{"formula": "Ga2Rh3Nb", "sg": "P4/mmm", "xc": "HSE06", "C33 [GPa]": 359.1, "C44 [GPa]": 116.6, "Hill-averaged Poisson ratio": 0.308, "longitudinal wave velocity of the polycrystalline aggregate [km s⁻¹]": 5.872, "aggregate shear-wave velocity V_S [km s⁻¹]": 3.095, "Debye temperature Θ_D from the average sound velocity [K]": 426.5}
{"formula": "ZnMg2O3", "sg": "Cmc2_1", "xc": "r2SCAN+D4", "calculated energy gap [eV]": 3.2}
{"formula": "GaLa5", "sg": "Cmmm", "xc": "LDA (VWN)", "calculated energy gap [eV]": 0.0}
{"formula": "YAgOSe", "sg": "P4/nmm", "xc": "r2SCAN", "formation energy from the elements [eV per atom]": -2.2}
{"formula": "Au3Hf2Mg", "sg": "P4/mmm", "case": "under 10 GPa", "xc": "HSE06", "calculated energy gap [eV]": 0.0}
{"formula": "CsKMnF2Cl4", "sg": "I-4m2", "xc": "HSE06", "magnetic moment per atom [μB per atom]": 0.3}
{"formula": "Al4Pt2RhAg", "sg": "P4mm", "xc": "PBEsol", "wavenumber of the lowest-lying optical phonon at the Brillouin zone centre (negative if imaginary) [cm⁻¹]": 57.09}
{"formula": "CdAg2SiSTe3", "sg": "Cm", "xc": "rev-vdW-DF2", "formation energy from the elements [eV per atom]": -0.2}